DFT-r2SCAN run on CuCoS2 (space group P21/m, monoclinic) (remark: doubtful) finished: β of the conventional cell = 106.5 °
DFT-r2SCAN run on Cd3AsBr3 (space group Pm, monoclinic) (remark: doubtful: two programs disagree under PBEsol) finished: β of the conventional cell = 93.75 °